Calculated properties

GGA-PBEsol run on Ti6CN5 (space group P-1, triclinic), neutral N vacancy defect (site 3 of 3), 24-site supercell, all Δμ = 0 relative to the elemental phases finished: defect formation enthalpy ΔHf = 2.95 eV
SevenNet-0 (machine-learned potential) run on Mg2ZnO3 (space group P-3m1, trigonal), neutral Zn vacancy defect, 24-site supercell, all Δμ = 0 relative to the elemental phases finished: defect formation enthalpy ΔHf = 4.92 eV